First-principles data

With LAK on r2SCAN geometries, we obtain for an O atom (bonded to 1 In, 1 Ga and 1 Zn; 2.85 Å from the defect) at an O vacancy holding one H (charge +1; as H on metal; the missing O was bonded to 2 In and 2 Zn; nearest metals Zn at 1.8 Å, Zn at 1.8 Å, In at 2.6 Å, In at 2.7 Å and Ga at 2.8 Å) in amorphous InGaZnO4 quenched at 270 K/ps (remark: such values missed their lab check; a learned potential made the glass; the sign means little, as η is near 1) a quadrupole coupling C_Q of ¹⁷O of -5.22 MHz.